{"formula": "Pd₇Sb", "sg": "Fm3̄m, #225", "xc": "HSEsol", "volume [Å³/atom]": 15.0}